First-principles data

1. Si dangling bond (backed by two C and one N) with P substituted for the Si, near the interface of nitrided SiO2 on 4H-SiC(11-20), interface 2, 0.7 Å inside the 4H-SiC: DFT-HSE06 (remark: one site in one model; not checked against measurements) passivation reaction energy (negative if exothermic) exchanging atoms with black P and Si (Fermi level at mid-gap of 4H-SiC) 0.04 eV